DFT results

- InGaZnO4 (amorphous, quench rate = 3 K/ps), O atom (neighbours Ga at 1.77 Å (which has 4 O), Zn at 1.94 Å (4 O), In at 2.15 Å (5 O); 1.8 Å from the defect) at an O vacancy (charge +2; the missing O was bonded to 1 In, 1 Ga and 1 Zn; nearest metals Ga at 2.2 Å, In at 2.3 Å, Zn at 2.3 Å, Zn at 2.7 Å and Zn at 3.2 Å): LAK with a full core hole on r2SCAN geometries (remark: such values missed their lab check; a learned potential made the glass) ΔE_onset (O K-edge XAS, relative to the same atom without the defect) -0.15 eV, O K-edge NEXAFS centroid shift referenced to the same atom without the defect 0.22 eV